Relaxed structures from a DFT study of the Si vacancy at the Si core of the 90° Shockley partial in SiC (F-43m)

They can include metastable forms and reference structures, such as a clean host or a free molecule. Learned potentials proposed many of the starting structures, and made any amorphous part.

The defect in the dipole's cell (C288Si287, charge +2), relaxed in r2SCAN:
575
Lattice="15.0888 -15.1411 0.0158 16.9147 15.1411 -0.0209 0 0 12.3218" pbc="T T T"
C 12.056 -10.41 0.012
Si 13.839 -9.775 0.01
C 8.441 -7.877 0.021
C 13.823 -7.878 0.011
Si 15.609 -7.253 0.007
Si 10.234 -7.233 0.016
C 15.641 -5.362 0.011
C 20.93 -5.39 0.006
C 10.255 -5.294 0.015
Si 22.701 -4.788 0.022
Si 6.613 -4.673 0.009
Si 12.08 -4.696 0.021
Si 17.432 -4.737 0.006
C 22.752 -2.904 0.025
C 27.847 -2.914 0.007
C 12.153 -2.794 0.037
C 17.531 -2.848 0.006
C 6.559 -2.741 0.005
Si 2.873 -2.197 0.008
Si 14.008 -2.191 0.023
C 2.631 -0.309 0.027
C 14.219 -0.304 0.036
Si 0.817 0.324 0
Si 16.059 0.328 0.008
Si 6.074 0.398 0.027
C 16.264 2.213 0.003
C 27.272 2.16 0.006
Si 18.075 2.842 -0.002
Si 29.048 2.832 -0.006
Si 12.829 2.907 -0.006
C 18.152 4.734 0.003
C 23.549 4.683 0.031
C 12.865 4.767 0.002
Si 25.351 5.328 0.007
Si 14.632 5.382 0.002
Si 19.951 5.355 0.006
C 9.344 7.24 -0.006
C 14.636 7.257 0.006
C 19.971 7.259 0.004
Si 11.108 7.857 0.017
Si 16.402 7.89 0
Si 21.76 7.892 0.008
C 11.083 9.716 0.047
C 16.365 9.777 -0.004
C 21.744 9.809 -0.001
Si 12.829 10.359 0.005
Si 18.127 10.409 -0.007
C 18.034 12.299 -0.016
Si 14.473 12.91 -0.018
Si 10.775 0.551 0.133
Si 23.544 2.753 0.067
Si 24.523 -2.323 0.171
C 25.057 -0.499 0.606
C 8.866 0.768 0.613
C 26.592 -0.492 1.316
C 8.56 2.076 1.304
C 13.059 -12.933 1.546
Si 14.82 -12.294 1.548
C 14.742 -10.404 1.548
C 20.043 -10.383 1.528
Si 16.509 -9.771 1.545
C 16.493 -7.885 1.546
C 21.784 -7.901 1.533
Si 18.264 -7.255 1.542
Si 23.55 -7.296 1.546
C 18.292 -5.374 1.545
Si 20.068 -4.759 1.545
Si 9.345 -4.665 1.542
C 20.147 -2.875 1.542
C 9.356 -2.631 1.526
Si 5.59 -2.151 1.549
Si 16.688 -2.207 1.544
C 22.167 -0.385 1.49
C 16.912 -0.32 1.531
Si 18.75 0.309 1.501
Si 30.179 0.314 1.511
C 3.277 2.224 1.528
C 13.624 2.23 1.547
C 18.953 2.197 1.53
Si 20.792 2.801 1.535
Si 4.996 2.893 1.509
Si 10.238 2.942 1.513
Si 15.418 2.853 1.544
C 15.491 4.738 1.543
C 20.844 4.707 1.544
C 26.245 4.668 1.541
C 10.217 4.781 1.529
Si 6.706 5.385 1.495
Si 11.995 5.383 1.542
Si 17.274 5.368 1.542
C 17.29 7.259 1.542
Si 13.75 7.876 1.547
Si 19.07 7.888 1.541
C 13.714 9.751 1.549
C 19.041 9.786 1.536
Si 15.464 10.397 1.537
Si 20.815 10.425 1.535
C 15.374 12.283 1.524
Si 17.111 12.931 1.523
C 16.899 14.823 1.517
Si 11.131 -9.803 1.554
C 11.127 -7.879 1.553
Si 7.54 -7.242 1.561
Si 12.929 -7.25 1.553
C 23.543 -5.451 1.558
C 7.54 -5.293 1.554
C 12.958 -5.343 1.557
Si 25.292 -4.837 1.625
Si 14.77 -4.728 1.552
C 3.824 -2.818 1.553
C 14.865 -2.834 1.557
Si 21.923 -2.276 1.554
Si 26.966 -2.328 1.555
Si 11.284 -2.123 1.569
C 5.351 -0.271 1.593
C 11.522 -0.248 1.637
Si 3.485 0.341 1.559
Si 13.401 0.355 1.582
Si 26.271 2.725 1.553
Si 22.652 5.322 1.569
C 11.988 7.241 1.555
C 22.665 7.252 1.552
C 25.263 -2.995 1.716
C 24.384 2.107 1.658
Si 23.917 0.23 1.87
C 29.284 -0.334 3.011
Si 21.335 0.265 3.019
Si 27.404 0.266 2.963
C 5.874 2.283 3.042
Si 7.612 2.858 2.959
C 7.61 4.728 2.997
C 15.727 -12.926 3.086
Si 17.473 -12.287 3.085
C 12.052 -10.418 3.09
C 17.402 -10.405 3.082
Si 13.836 -9.78 3.088
Si 19.154 -9.766 3.073
C 8.439 -7.883 3.1
C 13.822 -7.883 3.089
C 19.136 -7.896 3.079
Si 15.608 -7.256 3.086
Si 20.9 -7.284 3.073
Si 10.233 -7.238 3.09
C 15.642 -5.365 3.089
C 20.905 -5.427 3.083
C 10.248 -5.294 3.085
Si 22.67 -4.849 3.091
Si 6.62 -4.7 3.102
Si 12.078 -4.697 3.096
Si 17.431 -4.738 3.085
C 22.674 -3.024 3.09
C 17.528 -2.85 3.083
C 27.85 -2.901 3.102
C 12.143 -2.791 3.106
C 6.584 -2.726 3.099
Si 8.424 -2.281 3.097
Si 2.867 -2.202 3.089
Si 14.01 -2.191 3.097
Si 19.322 -2.228 3.079
C 2.644 -0.311 3.084
C 14.236 -0.305 3.105
C 19.536 -0.339 3.057
Si 0.832 0.324 3.069
Si 16.077 0.327 3.081
C 16.273 2.211 3.079
C 21.655 2.154 3.097
C 27.247 2.165 3.065
C 11.027 2.294 3.08
Si 18.082 2.838 3.075
Si 29.036 2.82 3.061
Si 12.807 2.882 3.09
C 18.155 4.732 3.08
C 23.545 4.68 3.13
C 12.851 4.75 3.086
Si 25.351 5.322 3.089
Si 9.352 5.392 3.063
Si 14.625 5.373 3.084
Si 19.953 5.351 3.084
C 9.34 7.241 3.076
C 14.631 7.25 3.086
C 19.972 7.257 3.082
Si 11.109 7.848 3.101
Si 16.399 7.886 3.082
Si 21.762 7.886 3.089
C 11.091 9.698 3.128
C 16.362 9.773 3.077
C 21.745 9.811 3.079
Si 12.828 10.361 3.094
Si 18.124 10.406 3.075
C 18.031 12.296 3.064
Si 14.467 12.918 3.056
Si 6.101 0.436 3.155
Si 10.77 0.456 3.216
Si 23.532 2.753 3.187
Si 24.355 -2.349 3.268
C 23.84 -0.515 3.733
Si 8.374 0.381 4.19
C 22.298 -0.505 4.406
C 26.735 -0.379 4.548
C 8.471 2.27 4.491
C 13.045 -12.935 4.622
Si 14.815 -12.299 4.625
C 14.738 -10.407 4.628
C 20.048 -10.388 4.608
Si 11.15 -9.782 4.632
Si 16.507 -9.774 4.623
C 11.137 -7.868 4.629
C 16.489 -7.888 4.626
C 21.789 -7.907 4.603
Si 7.538 -7.251 4.644
Si 18.26 -7.258 4.619
Si 23.551 -7.287 4.631
Si 12.934 -7.246 4.629
C 18.286 -5.38 4.625
C 23.545 -5.434 4.642
C 7.54 -5.312 4.64
C 12.964 -5.344 4.629
Si 20.061 -4.772 4.621
Si 9.352 -4.692 4.636
Si 14.772 -4.728 4.629
C 20.131 -2.898 4.622
C 3.806 -2.837 4.628
C 14.872 -2.836 4.629
C 9.371 -2.716 4.635
Si 21.904 -2.332 4.612
Si 26.96 -2.271 4.632
Si 5.561 -2.169 4.649
Si 16.691 -2.205 4.624
C 5.25 -0.292 4.641
C 16.914 -0.318 4.618
Si 3.463 0.335 4.624
Si 18.73 0.313 4.602
Si 30.159 0.312 4.57
C 3.281 2.222 4.605
C 13.637 2.227 4.627
C 18.942 2.202 4.618
Si 20.772 2.814 4.622
Si 26.341 2.805 4.638
Si 5.008 2.886 4.599
Si 10.211 2.937 4.608
Si 15.427 2.852 4.623
C 15.494 4.738 4.623
C 20.837 4.716 4.629
C 26.28 4.712 4.624
C 10.219 4.784 4.61
Si 6.715 5.369 4.565
Si 11.993 5.385 4.629
Si 17.277 5.366 4.622
C 11.99 7.243 4.638
C 17.289 7.256 4.621
C 22.66 7.252 4.634
Si 13.752 7.875 4.628
Si 19.068 7.882 4.623
C 13.718 9.746 4.628
C 19.035 9.778 4.616
Si 15.464 10.4 4.617
Si 20.807 10.412 4.622
C 15.374 12.289 4.602
Si 17.113 12.933 4.602
C 16.902 14.825 4.582
Si 25.302 -4.825 4.683
C 25.278 -2.974 4.74
Si 11.296 -2.142 4.662
C 11.569 -0.262 4.725
Si 13.432 0.348 4.66
C 24.558 2.141 4.742
Si 22.645 5.331 4.652
Si 24.987 0.258 4.954
C 7.887 -0.296 5.943
Si 21.506 0.257 6.049
Si 19.158 -9.752 6.147
Si 20.913 -7.265 6.148
Si 8.314 -2.146 6.135
C 19.62 -0.341 6.104
C 29.368 -0.336 6.126
Si 27.57 0.265 6.082
C 5.895 2.242 6.125
C 21.687 2.155 6.139
Si 7.602 2.914 6.063
C 7.594 4.77 6.101
Si 9.35 5.399 6.144
C 18.036 12.301 6.147
Si 14.474 12.911 6.144
C 15.725 -12.925 6.164
Si 17.473 -12.287 6.16
C 12.056 -10.41 6.174
C 17.405 -10.401 6.159
Si 13.838 -9.775 6.171
C 8.441 -7.884 6.183
C 13.822 -7.877 6.171
C 19.144 -7.88 6.154
Si 15.608 -7.252 6.168
Si 10.237 -7.245 6.171
C 15.64 -5.36 6.171
C 20.93 -5.392 6.161
C 10.264 -5.32 6.163
Si 22.701 -4.788 6.181
Si 6.595 -4.707 6.184
Si 12.087 -4.711 6.172
Si 17.43 -4.735 6.165
C 22.751 -2.903 6.185
C 27.848 -2.913 6.169
C 6.527 -2.811 6.176
C 12.178 -2.816 6.172
C 17.529 -2.845 6.165
Si 2.877 -2.199 6.174
Si 14.028 -2.192 6.172
Si 19.332 -2.225 6.154
C 2.657 -0.309 6.174
C 14.284 -0.309 6.174
Si 0.83 0.325 6.155
Si 16.088 0.326 6.158
Si 6.107 0.359 6.15
C 16.277 2.213 6.163
C 27.272 2.16 6.167
C 11.08 2.357 6.154
Si 18.081 2.842 6.158
Si 23.543 2.752 6.228
Si 29.048 2.832 6.155
Si 12.835 2.911 6.166
C 18.154 4.733 6.163
C 23.548 4.68 6.192
C 12.872 4.772 6.167
Si 25.351 5.325 6.169
Si 14.636 5.385 6.165
Si 19.95 5.351 6.168
C 9.342 7.246 6.155
C 14.639 7.26 6.167
C 19.966 7.252 6.165
Si 11.108 7.86 6.18
Si 16.403 7.891 6.162
Si 21.753 7.88 6.172
C 11.083 9.719 6.208
C 16.366 9.778 6.158
C 21.73 9.786 6.161
Si 12.83 10.361 6.167
Si 18.128 10.41 6.156
Si 24.522 -2.323 6.331
Si 10.934 0.516 6.327
C 25.056 -0.498 6.768
Si 8.831 0.517 7.322
C 26.592 -0.49 7.477
C 9.407 -2.735 7.632
C 8.459 2.324 7.595
Si 6.704 5.402 7.645
C 13.062 -12.931 7.706
Si 14.823 -12.293 7.707
C 14.744 -10.402 7.708
C 20.042 -10.375 7.677
Si 11.131 -9.802 7.716
Si 16.512 -9.771 7.703
C 11.127 -7.878 7.716
C 16.494 -7.884 7.705
C 21.782 -7.887 7.686
Si 18.266 -7.254 7.699
Si 23.55 -7.287 7.706
Si 7.542 -7.237 7.726
Si 12.928 -7.249 7.715
C 18.291 -5.373 7.704
C 23.543 -5.443 7.718
C 7.549 -5.3 7.716
C 12.958 -5.343 7.719
Si 20.068 -4.76 7.704
Si 9.362 -4.664 7.687
Si 14.768 -4.726 7.714
C 20.145 -2.875 7.702
C 3.831 -2.813 7.718
C 14.866 -2.831 7.72
Si 21.921 -2.275 7.715
Si 26.966 -2.326 7.716
Si 5.612 -2.152 7.732
Si 16.69 -2.203 7.707
Si 11.334 -2.148 7.705
C 22.164 -0.384 7.652
C 16.921 -0.317 7.697
Si 3.5 0.346 7.712
Si 13.502 0.336 7.733
Si 18.753 0.309 7.665
Si 30.184 0.316 7.669
C 3.276 2.226 7.683
C 13.65 2.225 7.705
C 18.958 2.198 7.693
Si 26.271 2.726 7.715
Si 20.794 2.801 7.697
Si 4.994 2.901 7.656
Si 15.43 2.855 7.705
Si 10.209 2.962 7.678
C 15.498 4.74 7.704
C 20.846 4.708 7.706
C 26.245 4.668 7.703
C 10.225 4.804 7.693
Si 22.653 5.324 7.731
Si 11.996 5.392 7.704
Si 17.279 5.37 7.704
C 11.993 7.25 7.716
C 17.293 7.261 7.703
C 22.667 7.251 7.714
Si 13.752 7.881 7.708
Si 19.072 7.89 7.703
C 13.717 9.755 7.71
C 19.043 9.789 7.699
Si 15.466 10.4 7.699
Si 20.82 10.427 7.7
C 15.377 12.286 7.685
Si 17.115 12.933 7.684
C 16.909 14.825 7.673
Si 25.293 -4.833 7.786
C 5.378 -0.26 7.753
C 11.758 -0.296 7.771
C 24.383 2.107 7.819
C 25.263 -2.992 7.877
Si 23.916 0.231 8.031
C 9.091 -0.273 9.046
Si 27.405 0.267 9.124
Si 7.582 2.972 9.127
C 15.726 -12.924 9.246
Si 17.472 -12.285 9.245
C 17.404 -10.404 9.242
Si 13.837 -9.778 9.249
Si 19.156 -9.761 9.23
C 19.137 -7.893 9.238
Si 15.608 -7.254 9.248
Si 20.901 -7.28 9.234
C 20.906 -5.424 9.244
C 10.251 -5.291 9.25
Si 17.43 -4.737 9.247
C 17.525 -2.848 9.249
Si 2.873 -2.197 9.249
Si 19.32 -2.228 9.242
Si 8.589 -2.102 9.196
C 2.653 -0.304 9.243
C 19.534 -0.339 9.224
C 29.288 -0.332 9.17
Si 0.837 0.326 9.228
Si 21.334 0.266 9.183
C 11.019 2.248 9.213
C 16.282 2.213 9.243
C 27.249 2.167 9.226
C 5.837 2.346 9.214
Si 18.087 2.841 9.237
Si 29.037 2.823 9.222
Si 12.797 2.867 9.234
C 12.85 4.742 9.242
C 18.159 4.735 9.241
C 7.586 4.812 9.182
Si 9.349 5.414 9.223
Si 14.625 5.37 9.243
Si 19.957 5.357 9.245
C 14.632 7.25 9.246
C 9.342 7.26 9.238
C 19.978 7.265 9.243
Si 16.4 7.887 9.243
Si 21.771 7.902 9.248
C 16.364 9.774 9.239
C 21.764 9.83 9.239
Si 18.127 10.409 9.236
C 18.034 12.3 9.226
Si 14.468 12.921 9.217
C 12.053 -10.415 9.253
C 8.441 -7.88 9.263
C 13.822 -7.879 9.253
Si 10.233 -7.227 9.255
C 15.64 -5.362 9.253
Si 22.671 -4.846 9.252
Si 12.075 -4.695 9.263
Si 6.649 -4.642 9.258
C 22.674 -3.021 9.251
C 27.851 -2.898 9.263
C 12.152 -2.793 9.279
C 6.649 -2.669 9.255
Si 14.015 -2.185 9.266
C 14.273 -0.301 9.295
Si 16.092 0.327 9.259
Si 10.862 0.363 9.256
C 21.655 2.155 9.26
Si 23.533 2.755 9.349
C 23.546 4.682 9.293
Si 25.352 5.326 9.251
Si 11.112 7.856 9.261
C 11.094 9.705 9.29
Si 12.83 10.364 9.255
Si 24.355 -2.347 9.429
Si 6.004 0.503 9.362
C 23.84 -0.513 9.895
Si 8.127 0.561 10.356
C 22.299 -0.504 10.568
C 8.445 2.352 10.65
C 26.736 -0.378 10.708
Si 30.159 0.313 10.73
Si 10.204 2.931 10.737
Si 6.705 5.397 10.739
C 16.902 14.827 10.741
C 13.046 -12.935 10.783
Si 14.815 -12.298 10.786
C 14.74 -10.407 10.789
C 20.04 -10.367 10.781
Si 11.149 -9.776 10.796
Si 16.508 -9.774 10.784
C 11.136 -7.859 10.795
C 16.491 -7.888 10.787
C 21.786 -7.889 10.779
Si 18.262 -7.259 10.781
Si 23.552 -7.28 10.795
Si 7.541 -7.232 10.802
Si 12.933 -7.24 10.795
C 18.287 -5.38 10.786
C 23.546 -5.429 10.805
C 7.549 -5.291 10.8
C 12.96 -5.337 10.8
Si 20.062 -4.773 10.784
Si 25.303 -4.823 10.844
Si 14.77 -4.725 10.796
Si 9.354 -4.65 10.799
C 20.132 -2.899 10.784
C 3.82 -2.826 10.787
C 14.866 -2.833 10.803
C 9.392 -2.707 10.809
Si 21.904 -2.332 10.774
Si 26.961 -2.269 10.793
Si 16.687 -2.205 10.792
Si 5.582 -2.138 10.783
Si 11.278 -2.138 10.83
C 5.207 -0.275 10.849
C 16.911 -0.318 10.798
Si 3.437 0.337 10.808
Si 18.729 0.313 10.772
Si 13.403 0.356 10.826
C 3.266 2.227 10.776
C 13.632 2.229 10.782
C 18.942 2.203 10.783
Si 20.773 2.817 10.785
Si 26.342 2.807 10.799
Si 4.98 2.915 10.765
Si 15.424 2.852 10.779
C 15.493 4.738 10.783
C 20.839 4.72 10.79
C 26.281 4.715 10.786
C 10.223 4.782 10.759
Si 22.647 5.339 10.813
Si 11.992 5.384 10.781
Si 17.277 5.367 10.781
C 11.991 7.243 10.797
C 17.292 7.258 10.782
C 22.665 7.262 10.795
Si 13.752 7.874 10.787
Si 19.072 7.888 10.782
C 13.719 9.746 10.788
C 19.043 9.784 10.776
Si 15.465 10.4 10.777
Si 20.818 10.425 10.775
C 15.374 12.29 10.763
Si 17.113 12.934 10.762
C 25.279 -2.972 10.901
C 11.504 -0.246 10.89
C 24.559 2.143 10.903
Si 24.988 0.259 11.115
C 7.941 -0.105 12.241
Si 21.508 0.257 12.211
Si 27.57 0.265 12.242
Si 7.586 2.928 12.195
C 15.719 -12.926 12.329
Si 17.465 -12.284 12.328
C 17.402 -10.4 12.325
Si 19.153 -9.749 12.319
C 19.143 -7.878 12.323
Si 20.911 -7.262 12.32
Si 19.333 -2.226 12.317
Si 8.353 -2.068 12.286
C 19.623 -0.342 12.268
C 29.368 -0.336 12.286
C 21.687 2.156 12.301
C 5.883 2.268 12.293
C 11.073 2.353 12.3
C 7.598 4.768 12.284
Si 9.357 5.392 12.299
